Calculated properties

According to r2SCAN+SOC, Zr3RhSi3Ge2 [P-62m] (on the lattice of Zr3RhGa3Ge2) has a mean density of states in a window of roughly ±0.2 eV centred on E_F of 0.604 states/eV per atom. According to r²SCAN, tetragonal FeIrSrB2 [I-4m2] has a mean density of states in a window of roughly ±0.2 eV centred on E_F of 0.600 states/eV per atom, a spin polarisation near the Fermi level of -76.87 % and a maximum site-projected spin moment of 1.356 μB. At the r2SCAN-L level, HfPt8 [I4/mmm] shows a mean density of states in a window of roughly ±0.2 eV centred on E_F of 0.953 states/eV per atom. According to r²SCAN, tetragonal HgCa2NAs [P4/mmm] has a mean density of states in a window of roughly ±0.2 eV centred on E_F of 0.197 states/eV per atom, a Voigt–Reuss–Hill shear modulus of 41.83 GPa, a Hill-averaged Young's modulus of 104.9 GPa, a c11 of 131.1 GPa, a c12 of 28.87 GPa and a c13 of 44.76 GPa. At the PBEsol level, CuTaAl6 [P4/mmm] (on the lattice of TiTaAl6) shows a mean density of states in a window of roughly ±0.2 eV centred on E_F of 0.513 states/eV per atom. According to LDA+SOC, LuAg2In [Fm-3m] has a mean density of states in a window of roughly ±0.2 eV centred on E_F of 0.358 states/eV per atom and a Fermi-surface average of v_F of 7.605 10⁵ m/s. According to LDA, rhombohedral rhodium [R-3m] has a mean density of states in a window of roughly ±0.2 eV centred on E_F of 1.446 states/eV per atom, a Fermi-surface average of v_F of 4.200 10⁵ m/s and an E − E_fcc of 30.26 meV per atom. At the PBEsol level, orthorhombic GaPt5 [Cmmm] shows a mean density of states in a window of roughly ±0.2 eV centred on E_F of 0.862 states/eV per atom, a Voigt–Reuss–Hill shear modulus of 70.91 GPa, a Hill-averaged Young's modulus of 195.1 GPa, a Poisson's ratio (Voigt–Reuss–Hill average) of 0.375, a longitudinal wave speed c_L in a polycrystal of 4.270 km s⁻¹ and a polycrystalline transverse sound velocity of 1.907 km s⁻¹. According to WC, tetragonal NiMoSi2 [P4/nmm] (using the TiNiSi2 cell parameters) has a mean density of states in a window of roughly ±0.2 eV centred on E_F of 0.299 states/eV per atom. According to PBEsol, EuMn2Sb2 [P3m1] (remark: doubtful) has a mean density of states in a window of roughly ±0.2 eV centred on E_F of 1.046 states/eV per atom. At the r²SCAN level, Ta2NbCN2 [Cm] shows a mean density of states in a window of roughly ±0.2 eV centred on E_F of 0.455 states/eV per atom, a directionally averaged bare plasma frequency of 3.961 eV and a directionally averaged resistivity–mean free path product of 13.12 10⁻¹⁶ Ω m². According to LDA, YAu2 [I4/mmm] (on the lattice of HfAu2) has a mean density of states in a window of roughly ±0.2 eV centred on E_F of 0.324 states/eV per atom, a Fermi-surface average of v_F of 7.052 10⁵ m/s, a Voigt–Reuss–Hill shear modulus of 64.66 GPa, a Hill-averaged Young's modulus of 176.7 GPa, a c11 of 249.3 GPa and a c12 of 215.6 GPa. According to LDA, tetragonal AgPd2W [P4/mmm] has a mean density of states in a window of roughly ±0.2 eV centred on E_F of 0.479 states/eV per atom and a Fermi-surface average of v_F of 5.473 10⁵ m/s. According to OFR2, LuNi2Si2 [I4/mmm] has a mean density of states in a window of roughly ±0.2 eV centred on E_F of 0.601 states/eV per atom. At the HSE03 level, TiTaSnSe6 [P3m1] shows a mean density of states in a window of roughly ±0.2 eV centred on E_F of 0.277 states/eV per atom. At the WC level, TiPdIrAu [I-4m2] shows a mean density of states in a window of roughly ±0.2 eV centred on E_F of 0.474 states/eV per atom and a Fermi-surface average of v_F of 4.362 10⁵ m/s. At the MS0 level, MnP-type palladium monosilicide [Pnma] (-3.6% axial strain along [001] at fixed cross-section) shows a mean density of states in a window of roughly ±0.2 eV centred on E_F of 0.245 states/eV per atom, an E_strained − E_unstrained of 16.40 meV per atom and a stress along the uniaxial loading direction (positive for tension) of -10.28 GPa. According to HSEsol+SOC, trigonal TiTa3N2 [P3m1] has a mean density of states in a window of roughly ±0.2 eV centred on E_F of 0.334 states/eV per atom. At the SOGGA level, tetragonal GaRh2Ta [P4/mmm] (using the VRh2Ga cell parameters) shows a mean density of states in a window of roughly ±0.2 eV centred on E_F of 0.416 states/eV per atom and a Fermi-surface average of v_F of 6.895 10⁵ m/s. At the HSE06 level, hexagonal GaIrV [P-62m] shows a mean density of states in a window of roughly ±0.2 eV centred on E_F of 0.314 states/eV per atom. According to rSCAN, tetragonal Pt2YCa [P4/mmm] (+1.5% uniaxial strain parallel to [001]) has a mean density of states in a window of roughly ±0.2 eV centred on E_F of 0.431 states/eV per atom. According to r2SCAN+rVV10, V4NiPd [Cmmm] (-1.5% biaxial strain in the (001) plane) has a mean density of states in a window of roughly ±0.2 eV centred on E_F of 0.961 states/eV per atom, an E_strained − E_unstrained of 2.854 meV per atom and a half-trace of the in-plane stress tensor (compression negative) of -2.263 GPa. At the PBEsol level, trigonal Ti6O [P-31m] (+1% biaxial strain parallel to (11-20)) shows a mean density of states in a window of roughly ±0.2 eV centred on E_F of 0.782 states/eV per atom, an E_strained − E_unstrained of 2.284 meV per atom and a half-trace of the in-plane stress tensor (compression negative) of 2.312 GPa. According to HSE06, orthorhombic PdY [Cmcm] has a mean density of states in a window of roughly ±0.2 eV centred on E_F of 0.532 states/eV per atom and a Fermi-surface average of v_F of 5.633 10⁵ m/s. According to N12, monoclinic strontium triarsenide [C2/m] (using the SrP3 cell parameters) has a mean density of states in a window of roughly ±0.2 eV centred on E_F of 0.066 states/eV per atom. At the vdW-DF-C09 level, tetragonal Al2Pt3Sc [P4/mmm] (using the ScIr3Al2 cell parameters) shows a mean density of states in a window of roughly ±0.2 eV centred on E_F of 0.405 states/eV per atom. According to HSE06, tetragonal AlIn2Ir3 [P4/mmm] (biaxially strained by +3.6% in the (001) plane, cell otherwise fixed) has a mean density of states in a window of roughly ±0.2 eV centred on E_F of 0.270 states/eV per atom, an E_strained − E_unstrained of 54.03 meV per atom and a half-trace of the in-plane stress tensor (compression negative) of 14.07 GPa. At the r2SCAN-L level, ZrCuAl5 [P4/mmm] shows a mean density of states in a window of roughly ±0.2 eV centred on E_F of 0.534 states/eV per atom. According to PBEsol, tetragonal Al5Zn3Sr2 [P-4m2] (remark: doubtful) has a mean density of states in a window of roughly ±0.2 eV centred on E_F of 0.314 states/eV per atom. At the r²SCAN level, orthorhombic V2ZrC2 [Immm] shows a mean density of states in a window of roughly ±0.2 eV centred on E_F of 0.365 states/eV per atom, a directionally averaged bare plasma frequency of 3.628 eV and a directionally averaged resistivity–mean free path product of 16.45 10⁻¹⁶ Ω m². At the vdW-DF2 level, tetragonal ZnIn2Zr [I4/mmm] shows a mean density of states in a window of roughly ±0.2 eV centred on E_F of 0.836 states/eV per atom and a Fermi-surface average of v_F of 4.180 10⁵ m/s. At the r²SCAN level, beta-MnNi (+1.6% uniaxial strain parallel to [110]) shows a mean density of states in a window of roughly ±0.2 eV centred on E_F of 0.522 states/eV per atom, a Fermi-surface average of v_F of 4.222 10⁵ m/s, a spin polarisation near the Fermi level of -38.31 %, a maximum site-projected spin moment of 3.882 μB, an E_strained − E_unstrained of 2.216 meV per atom and a stress along the uniaxial loading direction (positive for tension) of 3.604 GPa.